According to r2SCAN, the (111) surface of V3Sn (Pm-3n) (ending in half a plane of V over Sn) has an E_surf of 2.12 J/m2.

At the r2SCAN level, the (01-12) SrAl2O(BO3)2 surface (R-3c, no. 167) (top layer half a plane of O, then half a plane of Sr, half a plane of O and B) shows an E_surf of 1.30 J/m2.

At the r2SCAN level, the (001) Ba2SrO3 surface (Immm, no. 71) (top layer Ba, then O) shows an E_surf of 0.79 J/m2.

At the r2SCAN level, the (121) Pd4Sb surface (I4/m, no. 87) (top layer Pd4Sb, then Pd4Sb) shows an E_surf of 1.15 J/m2.

At the r2SCAN level, the (100) surface of Ca5(AsO4)3F (P-1) (ending in half a plane of Ca over 2 O, O and Ca3As3O4F) shows an E_surf of 0.67 J/m2.

According to r2SCAN, the (111) La4IrPtAu2 surface (P2/m, no. 10) (top layer La4IrPtAu2, then La4IrPtAu2) has an E_surf of 0.68 J/m2.

According to r2SCAN, the (131) Hf6C5 surface (C2/m, no. 12) (top layer Hf6C5, then Hf6C5) has an E_surf of 2.00 J/m2.

At the r2SCAN level, the (001) surface of Ga4SnO8 (C2/m) (ending in O over Ga) shows an E_surf of 1.17 J/m2.

According to r2SCAN, the (130) surface of BaZnO2 (Cmcm) (ending in Zn over Ba) has an E_surf of 0.66 J/m2.

At the r2SCAN level, the (110) C surface (Fd-3m, no. 227) (top layer C, then C) shows an E_surf of 5.63 J/m2. In the lab, C (diamond, Fd-3m) shows a surface energy of 5 J/m² (freshly cleaved, rounded value).

At the r2SCAN level, the (110) surface of LiAlSi2O6 (C2/c) (ending in O over AlO) shows an E_surf of 0.89 J/m2.

At the r2SCAN level, the (101) La3Ni2O6 surface (I4/mmm, no. 139) (top layer NiO, then O) shows an E_surf of 1.04 J/m2.

At the r2SCAN level, the (110) surface of ZrNi4In (F-43m) (ending in half a plane of Ni over ZrNi2In) shows an E_surf of 1.93 J/m2.

At the r2SCAN+U level, the (121) surface of LaCrO3 (Pnma) (ending in 4 O over O) shows an E_surf of 1.50 J/m2.

At the r2SCAN level, the (100) RbCrO3Cl surface (P2_1/c, no. 14) (top layer O, then Rb) shows an E_surf of 0.17 J/m2.

According to r2SCAN, the (001) YAg2CuF8 surface (P-1, no. 2) (top layer half a plane of Cu, then F) has an E_surf of 0.64 J/m2.

At the r2SCAN level, the (11-2) SrV4O8 surface (C2/m, no. 12) (top layer 2 O, then 2 V) shows an E_surf of 0.69 J/m2.

According to r2SCAN+rVV10, the (0001) Sn3Te2Se surface (P-3m1, no. 164) (top layer half a plane of Sn, then Te, Sn and Se) has an E_surf of 0.37 J/m2.

According to r2SCAN, the (321) Y2BiO5 surface (P2_1/c, no. 14) (top layer 3 O (out of Y2O10), then YBi, Y2O7 (out of Y2O10) and YBi) has an E_surf of 0.77 J/m2.

At the r2SCAN level, the (11-20) Mn2Fe(CN)6 surface (P-31m, no. 162) (top layer N (out of C2N), then half a plane of C, 2 N, 2 C (out of C2N) and Mn2Fe) shows an E_surf of 0.69 J/m2.

According to r2SCAN+U, the (010) YMnAlO5 surface (Pbam, no. 55) (top layer half a plane of Y, then half a plane of O, half a plane of O, half a plane of Y and Al) has an E_surf of 1.60 J/m2.

According to r2SCAN+rVV10, the (1-10) CuC2NH2Br surface (P-1, no. 2) (top layer H, then H) has an E_surf of 0.21 J/m2.

According to r2SCAN, the (110) antiperovskite Dy3InN surface (top layer half a plane of Dy, then DyInN) has an E_surf of 1.50 J/m2.

At the r2SCAN level, the (101) AgCd2GaS4 surface (I-42m, no. 121) (top layer half a plane of Ag, then S) shows an E_surf of 0.49 J/m2.